First-principles data

Within GGA-PBE, rhombohedral SnHfGe2 [R3m] (remark: doubtful) is found to have an electronic DOS in a window of about ±0.2 eV centered on the Fermi energy of 0.144 states/eV per atom.
Within LDA, an Al dopant on a Ge site (AlGe) in triclinic SnGeCSi5 [P1] (on 1 of 4 sublattice sites) is found to have an electronic DOS in a window of about ±0.4 eV centered on the Fermi energy of 0.131 states/eV per atom.
A neutral Ge interstitial in SnGe3 [P-4m2] (32-atom cell, Ge-rich) was studied in PET-OMAD-S (machine-learned potential), where its defect formation energy equals 2.1 eV.
Within GGA-PBEsol, a (11-20) slab of rhombohedral Ga4AlSb5 [R3m] (4.3-Å-thick slab) is found to have a surface formation energy of 0.5 J m⁻².
Within LDA, zinc-blende SnC [F-43m] is found to have a mean atomic volume of 16 A^3/atom.
CaZrBi2 [R-3m] was studied in GGA-PBE, where its lattice parameter a equals 4.296 Å, its length of lattice vector c equals 22.64 Å, its mass density equals 7.560 g/cm³, its average nearest-neighbor distance equals 3.072 Å and its closest atom–atom distance equals 3.025 Å.
Within LAK, a neutral Se-site vacancy (VSe) in clausthalite (PbSe) (supercell size: 32 atoms, chemical potential limit: Pb-rich) (remark: doubtful: it includes the strain energy of another functional's geometry) is found to have a defect formation energy of 0.9 eV.
Within GGA-PBE, monoclinic CoNi4Cu [Cm] is found to have a magnetic moment of 0.7 μB per atom.
A (110) slab of cubic CdO [F-43m] (10.7-Å-thick slab) was studied in GGA-PBEsol, where its ionization potential (IP) equals 5.8 eV.
Within vdW-DF-C09, MgZn5S3Te3 [P31m] is found to have an orientationally averaged effective hole mass (harmonic average) of 0.275 mₑ and a ΔE_mix vs. P3m1 Mg2STe and P3m1 Zn2STe of 26.83 meV/atom.
WMoS2Se2 [Pm] was studied in MACE-MPA-0+D3(BJ) (machine-learned potential), where its isotropic shear modulus μ (Hill approximation) equals 44.81 GPa, its polycrystalline Young's modulus (Hill) equals 110.6 GPa and its polycrystalline Poisson's ratio ν (Hill average) equals 0.234.
Within GGA-PBE, an O dopant on a F site (OF) in hexagonal H4AsF [P63mc] (on 1 of 6 sublattice sites) is found to have a substitutional energy of 1.5 eV.
Within PBE+D3(BJ), a nanosheet of hexagonal WS2 [P63/mmc] (4 monolayers) is found to have a cleavage energy Ecl of 0.6 J m⁻².
Within r²SCAN, a neutral O-site vacancy (VO) (site 1 of 2) in cubic MnCr2O4 [F-43m] (simulation box of 28 atoms) is found to have a net magnetic moment of the simulation cell (spin only) of 24 Bohr magnetons and a maximum local spin moment of 4.006 Bohr magnetons.
Within GGA-PBE, the neutral O interstitial (O_i) in trigonal ZrSnTe4 [P3m1] (simulation box of 24 atoms) is found to have an electronic DOS in a window of about ±0.4 eV centered on the Fermi energy of 0.412 states/eV per atom.
Within GGA-PBE, a (010) slab of orthorhombic YbZrSi2 [Amm2] (6.1-Å-thick slab) is found to have a surface formation energy of 1.5 J m⁻².